Computed values

Q: What does DFT (PBEsol) give for triclinic CdHgZnSe$_{3}$ (cadmium mercury zinc selenide) (P1)?
A: The computed energy gap between occupied and unoccupied states is 0.067 eV.

Q: What does DD-RSH-CAM give for Na2AgTlF6 (R3)?
A: The computed energy gap between occupied and unoccupied states is 5.851 eV.

Q: What does HSE06 hybrid DFT give for the Rh$_{\mathrm{Si}}$ defect in chalcopyrite CdSiAs$_{2}$ (substitution level 1/8)?
A: The computed energy gap between occupied and unoccupied states is 0.000 eV.

Q: What does DD-r²SCANH give for substitutional vanadium on the Si site in tetragonal AgCuCdSiTe$_{4}$ (I$\bar{4}$) (substitution level 1/5)?
A: The computed energy gap between occupied and unoccupied states is 0.873 eV, the total magnetization of the cell is 1 Bohr magnetons and the maximum local spin moment is 1.790 Bohr magnetons.

Task: estimate the HSE06 hybrid DFT result for the Sb$_{\mathrm{Sn}}$ defect in chalcopyrite CdSnAs$_{2}$ (substitution level 1/8).
Answer: computed energy gap between occupied and unoccupied states 0.000 eV

Q: What does HSE06 hybrid DFT give for the In$_{\mathrm{Al}}$ defect in hexagonal AlB$_{2}$N$_{3}$ (P6$_{3}$mc) (dopant: In, 25%)?
A: The computed energy gap between occupied and unoccupied states is 0.849 eV.

Q: What does SG4 give for I substituting for S (site 3 of 3) in Cd6S5Se (Pmmm) (1 in 20)?
A: The computed energy gap between occupied and unoccupied states is 0.000 eV.

Task: estimate the SCAN+rVV10 result for the Pb$_{\mathrm{i}}$ (q = 0) defect in rhombohedral Ba$_{2}$PbB$_{6}$O$_{12}$ (R$\bar{3}$) (42 atoms per supercell).
Answer: computed energy gap between occupied and unoccupied states 0.940 eV

Q: What does r²SCAN50 give for the F$_{\mathrm{i}}$ (q = 0) defect in tetragonal ScSi$_{2}$NbO$_{8}$ (I$\bar{4}$) (48 atoms per supercell)?
A: The computed energy gap between occupied and unoccupied states is 6.081 eV, the total magnetization of the cell is 1 Bohr magnetons and the maximum local spin moment is 0.700 Bohr magnetons.

Task: estimate the DFT-LDA result for the P$_{\mathrm{Se}}$ defect in trigonal Hf$_{2}$SnS$_{4}$Se$_{2}$ (P$\bar{3}$m1) (substitution level 1/8).
Answer: computed energy gap between occupied and unoccupied states 0.000 eV

Task: estimate the MN15 result for UCaLiF8 (I-4, #82).
Answer: computed energy gap between occupied and unoccupied states 6.247 eV and maximum local spin moment 0.989 Bohr magnetons

Task: estimate the HSE06 hybrid DFT result for the Sn$_{\mathrm{In}}$ defect (site 2 of 6) in rhombohedral In$_{6}$Al$_{2}$P$_{7}$Sb (R3m) (substitution level 1/18).
Answer: computed energy gap between occupied and unoccupied states 0.000 eV

Task: estimate the DFT (PBEsol) result for the Cd$_{\mathrm{Te}}$ (q = 0) defect (site 3 of 3) in trigonal Cd$_{2}$Zn$_{6}$S$_{5}$Te$_{3}$ (P3m1) (48 atoms per supercell).
Answer: computed energy gap between occupied and unoccupied states 0.000 eV

Task: estimate the DFT (PBEsol) result for a neutral Pb-on-S antisite (site 1 of 5) in Pb8S5Se3 (Pm) (32-atom cell) (remark: doubtful: the moment doesn't fit the electron count, so bands are partly filled on this k-mesh).
Answer: computed energy gap between occupied and unoccupied states 0.000 eV

Task: estimate the HSE06 hybrid DFT result for the In$_{\mathrm{V}}$ defect in trigonal MoVTe$_{4}$ (molybdenum vanadium telluride) (P$\bar{3}$m1) (substitution level 1/6) (remark: doubtful: the moment doesn't fit the electron count, so bands are partly filled on this k-mesh).
Answer: computed energy gap between occupied and unoccupied states 0.000 eV, total magnetization of the cell 8.5 Bohr magnetons and maximum local spin moment 2.246 Bohr magnetons

Q: What does HSE06 hybrid DFT give for a neutral O vacancy in Ti6Al2O (Fm-3m) (36-atom cell)?
A: The computed energy gap between occupied and unoccupied states is 0.069 eV.

Task: estimate the HSE06 hybrid DFT result for trigonal In$_{6}$Ga$_{6}$PN$_{9}$As$_{2}$ (P3m1) (intermediate pair configuration).
Answer: computed energy gap between occupied and unoccupied states 0.000 eV

Task: estimate the r²SCAN+rVV10 result for Lu substituting for Sr in Sr2IrNiO6 (I4/m) (1 in 8).
Answer: computed energy gap between occupied and unoccupied states 0.000 eV

Task: estimate the r2SCAN meta-GGA result for the Co$_{\mathrm{Ti}}$ defect in LT-TiPtGe (substitution level 1/8).
Answer: computed energy gap between occupied and unoccupied states 0.114 eV

Q: What does BEEF-vdW give for the Al$_{\mathrm{Ga}}$ defect (site 4 of 8) in monoclinic Ga$_{2}$AsSb (Cm) (substitution level 1/24)?
A: The computed energy gap between occupied and unoccupied states is 0.000 eV.

Q: What does GFN1-xTB (tight binding) give for the As$_{\mathrm{Sn}}$ defect in monoclinic SnGe$_{6}$Si (Pm) (substitution level 1/4)?
A: The computed energy gap between occupied and unoccupied states is 0.000 eV.

Task: estimate the DFT (PBEsol) result for the Ir$_{\mathrm{Cu}}$ defect in stannite Cu$_{2}$HgSiTe$_{4}$ (substitution level 1/8).
Answer: computed energy gap between occupied and unoccupied states 0.000 eV

Task: estimate the mBEEF result for hexagonal Sr$_{2}$CuZn$_{2}$Sb$_{3}$ (strontium copper zinc antimonide) (P6$_{3}$/mmc).
Answer: computed energy gap between occupied and unoccupied states 0.000 eV

Task: estimate the DFT (PBEsol) result for the Zn$_{\mathrm{Ti}}$ defect in hexagonal Ti-Al compound Ti$_{3}$Al (P6$_{3}$/mmc) (substitution level 1/18).
Answer: computed energy gap between occupied and unoccupied states 0.000 eV

Q: What does HSE06 hybrid DFT give for the Sn$_{\mathrm{P}}$ defect (site 2 of 5) in orthorhombic Ga$_{5}$AlP$_{5}$Sb (Pmm2) (dopant: Sn, 10%)?
A: The computed energy gap between occupied and unoccupied states is 0.000 eV.

Task: estimate the PBEsol+D3(BJ) result for triclinic Mg$_{2}$CuAs$_{2}$O$_{8}$ (P$\bar{1}$).
Answer: computed energy gap between occupied and unoccupied states 0.708 eV

Task: estimate the HISS result for the V$_{\mathrm{Zn}}$ (q = 0) defect in a sheet of ZnBr$_{2}$ (zinc bromide) (36 atoms per supercell).
Answer: computed energy gap between occupied and unoccupied states 2.429 eV

Task: estimate the DFT-LDA result for the In$_{\mathrm{Zn}}$ defect in monoclinic Zn$_{2}$Sn$_{2}$NAs$_{3}$ (C2) (substitution level 1/8).
Answer: computed energy gap between occupied and unoccupied states 0.000 eV

Task: estimate the MS-B86bl result for cubic Hf$_{2}$C (hafnium carbide) (Fd$\bar{3}$m).
Answer: computed energy gap between occupied and unoccupied states 0.000 eV

Q: What does HSE06+D3(BJ) give for As substituting for S (site 2 of 3) in Pt4S3Se4Te (P1) (1 in 6)?
A: The computed energy gap between occupied and unoccupied states is 0.000 eV.

Task: estimate the PBEsol+D3 result for a neutral Ga vacancy (site 7 of 8) in a sheet of Ga4Te2SeS (32-atom cell).
Answer: computed energy gap between occupied and unoccupied states 0.000 eV

Q: What does DFT (PBEsol) give for monoclinic Ga$_{5}$Al$_{3}$As$_{4}$Sb$_{4}$ (Cm)?
A: The computed energy gap between occupied and unoccupied states is 0.036 eV.